DFT results

[GGA-PBEsol] α-cristobalite SiO2(101) with 4.9 single silanols per nm², band of the antisymmetric Si-O stretch of O bonded to two Si (one mode per cell) at the reacting site before the step O-SiMe3* + Al2Me6 → O-Al2Me5* + SiMe4 (earlier: SiMe3(NMe2) binds at O-H and loses NMe2 as HNMe2), 1.6 nm² cell (remark: not checked against measurements): absolute IR intensity A per cell (E-field perpendicular to the surface) = 360 km/mol
[r²SCAN+rVV10] Si(111), with one OH on each top Si atom, band of the O-H stretch of hydrogen-bonded OH bonded to Si (one mode per cell) at the reacting site after the step O-H* + HfCl4 → O-HfCl3* + HCl, 1.2 nm² cell (remark: not checked against measurements; an idealized termination; the product may have lower forms): absolute IR intensity A per cell (E-field perpendicular to the surface) = 100 km/mol
[GGA-PBEsol] β-Si3N4(0001) with 6.0 NH2 and 6.0 NH per nm², band of the symmetric N-H stretch of hydrogen-bonded NH2 bonded to Si (mixed with the N-H stretch of weakly hydrogen-bonded NH bonded to two Si; one mode per cell) at the reacting site after the step N-H* + N-Hf(NH2)3* → (N)2Hf(NH2)2* + NH3 (earlier: HfCl4 binds at N-H and loses Cl as HCl, then NH3 replaces the grafted group's Cl with NH2, releasing HCl (three times)), 1.5 nm² cell (remark: not checked against measurements; the product may have lower forms; rough, from few k-points): per-cell infrared absorption intensity summed over x and y in the surface plane = 320 km/mol
[r²SCAN+rVV10] InGaZnO4 (amorphous, surface OH: 6.9 nm⁻²), band of the O-H stretch of hydrogen-bonded OH bonded to Ga and In (the higher in wavenumber of 2 such; one mode per cell) at the reacting site after the step O-H* + MoO2Cl2 → O-MoO2Cl* + HCl, computational cell 1.2 nm² in area (remark: not checked against measurements; one small patch, and a learned potential made the glass; the product may have lower forms): absolute IR intensity A per cell (E-field perpendicular to the surface) = 82 km/mol
[GGA-PBEsol] pristine Ru(0001), band of the C-O stretch of O bonded to C and Ru (2 modes per cell) at the reacting site after the step W(CO)5* → W(CO)4* + CO* (earlier: W(CO)6 dissociates at its bond to CO), computational cell 1.0 nm² in area (remark: not checked against measurements; the product may have lower forms): absolute IR intensity A per cell (E-field perpendicular to the surface) = 4.3 km/mol